Calculated properties

reaction Si(CH3)(OC(CF3)(CHC(CF3)(O)))* → hfac* + SiCH3* on Ru(0001), hfac: hexafluoroacetylacetonate
functional: RPBE//rev-vdW-DF2
activation energy from the adsorbed reactant: 0.24 eV

breakdown of CH2C(O)CHCO already adsorbed on rhodium (111) into CH2C(CH)O* and CO*
functional: r²SCAN+rVV10//rev-vdW-DF2
remark: the same calculation in rev-vdW-DF2 missed its lab check; the slab's lower magnetic state isn't used
activation energy from the adsorbed reactant: 0.91 eV

reaction MoO(PhEt)* → MoO* + PhEt* on Mo(111), PhEt: ethylbenzene
functional: RPBE//rev-vdW-DF2
activation energy from the adsorbed reactant: 0.81 eV